{"compound": "β-Si3N4", "space_group": "P63/m", "system": "vacancy of N, charge +2, spin 1/2, on the N site with 3 Si at a mean 1.73 Å, about Cs symmetry", "method": "HSE06", "remark": "this charge is never the stable one", "total spin population on the N atoms [electrons]": 0.35, "total spin population on the Si atoms [electrons]": 0.65}